Calculated properties

r2SCAN predicts that Mg3GaAlO6 [R3m] (+1.5% strain along [0001], no Poisson relaxation) has an energy relative to the unstrained cell of 2.048 meV/atom and a uniaxial stress, positive in tension of 4.014 GPa. LDA predicts that 3R-WS2 [R3m] (+3.6% shear strain between [1-100] and [0001]) has an energy relative to the unstrained cell of 1.605 meV/atom and a shear stress of 0.874 GPa. SevenNet-l3i5+D3(BJ) (machine-learned potential) predicts that wurtzite AlAs [P63mc] (-3% biaxial strain in the (10-10) plane) has an energy relative to the unstrained cell of 16.30 meV/atom and a mean in-plane stress, positive in tension of -3.868 GPa. PET-MAD-S 1.6 (machine-learned potential) gives W2MoO9 [Cmmm] (+0.8% strain applied along the [001] axis) an energy relative to the unstrained cell of 1.451 meV/atom and a uniaxial stress, positive in tension of 3.914 GPa. PET-OMat-S (machine-learned potential) predicts that MnFeCo6 [P4/mmm] (biaxially strained by -1.2% in the (100) plane) has an energy relative to the unstrained cell of 3.423 meV/atom and a mean in-plane stress, positive in tension of -4.695 GPa. PBEsol gives GaIn3O6 [Pm] (+3% strain applied along the [100] axis) an energy relative to the unstrained cell of 5.127 meV/atom and a uniaxial stress, positive in tension of 4.551 GPa. CHGNet 0.3.0 (machine-learned potential) gives Ba2FeNbO6 [P4/mmm] (biaxially strained by +1.6% in the (001) plane) an energy relative to the unstrained cell of 5.500 meV/atom and a mean in-plane stress, positive in tension of 3.869 GPa. PBE+D3(BJ) predicts that Mo2Se3Te [P3m1] (biaxially strained by +1.2% in the (0001) plane) has an energy relative to the unstrained cell of 3.512 meV/atom and a mean in-plane stress, positive in tension of 2.340 GPa.